Calculated properties

DD-PBE0 on HSE06 geometries gives Y_Al in wurtzite AlN (charge +1, spin 1/2, about Cs symmetry, nucleus: Al with 4 N at 1.85 to 1.96 Å, 1.96 Å from the atom with the most spin) a quadrupole coupling eQVzz/h of ²⁷Al of 11.4 MHz and a net spin on the atom (in its Voronoi cell) of -0.002 electrons.